{"formula": "KMnWF6 (potassium manganese tungsten fluoride)", "sg": "Pmmm, No. 47", "xc": "r2SCAN+U", "calculated density [g/cm3]": 4.46}
{"formula": "Y2NiFeO6 (yttrium nickel iron oxide)", "sg": "P21/c, No. 14", "xc": "DFT (r2SCAN)", "volume per atom [Å³ per atom]": 11}